Computed values

LiNb3O8 (space group P21/c)
functional: PBE0
remark: of the electrons alone, at long wavelengths
optical refractive index: 2.17
refractive index anisotropy (Δn): 0.0943

chalcopyrite silver indium telluride, cell and ions relaxed in r2SCAN+rVV10
functional: r2SCAN+rVV10 with independent particles and HSE06's gap
remark: at long wavelengths
optical refractive index: 3.01
refractive index anisotropy (Δn): 0.00816
lab value: refractive index = 3.4 (chalcopyrite)

rock-salt europium selenide
functional: HSE06
remark: of the electrons alone, at long wavelengths
optical refractive index: 2.46
refractive index anisotropy (Δn): 0.000
lab value: refractive index = 2.4 (mid-infrared)

α-TeO2 (space group P41212), on the r2SCAN structure
functional: r2SCAN with independent particles and HSE06's gap, at 589 nm
optical refractive index: 2.29
refractive index anisotropy (Δn): 0.126
lab value: refractive index = 2.26 (at 633 nm), size of the birefringence = 0.16 (paratellurite, single crystal, at 589 nm)